First-principles data

Q: What does MACE-MPA-0 (machine-learned potential) give for La<sub>3</sub>YC<sub>8</sub> in No. 71?
A: The isotropic shear modulus μ (Hill approximation) is 39.43 GPa, the Hill Young's modulus E<sub>H</sub> is 105.1 GPa, the largest normal-mode wavenumber at the simulation cell's Brillouin-zone center is 1676 cm^-1, the ΔH<sub>mix</sub> relative to YC<sub>2</sub> (I4/mmm) and LaC<sub>2</sub> (I4/mmm) is 28.18 meV/atom, the polycrystalline Poisson's ratio ν (Hill average) is 0.333 and the aggregate compressional wave velocity V<sub>P</sub> is 5.578 km/s.

Task: estimate the SevenNet-0+D3(BJ) (machine-learned potential) result for CdHgS<sub>2</sub> in No. 122 (ε<sub>biax</sub> = +1.5% in the (100) plane, all other strains zero) (remark: without LO-TO splitting).
Answer: highest optical phonon frequency at Γ 266 cm^-1

Task: estimate the optB88-vdW result for Ca2Pt5AuAl4 in Cmmm.
Answer: average volume per atom 18 Å³/atom

Task: estimate the HSE06 hybrid DFT result for Nb5Cr in Cmmm.
Answer: average volume per atom 17 Å³/atom

Task: estimate the DFT (PBEsol) result for Ti2SSe3 in Pm (+1.5% uniaxial strain along [100]).
Answer: near-Fermi-level density of states (DOS, window half-width ≈ 0.2 eV) 0.268 states/eV per atom

Task: estimate the HSE06+D3 result for B2Cl3I3 in Pm (at 1.5 GPa).
Answer: d<sub>max</sub> from Cl to its first coordination shell 1.731 Å and relative volume change -19.89 %

Q: What does AK13 give for NbRuAs in F-43m?
A: The average ε<sub>∞</sub> is 21.20, the zero-frequency electronic refractive index (directional average) is 4.604 and the birefringence Δn (n<sub>e</sub> − n<sub>o</sub>) is 0.000.

Task: estimate the DFT (PBEsol) result for MgHgTe<sub>2</sub> in No. 156 (pressure: 4 GPa).
Answer: average volume per atom 31 Å³/atom